DFT results

DFT (PBEsol) gives cesium hexafluoroiridate(IV) [Fm-3m] a magnetic moment per atom of 0.11 μB per atom.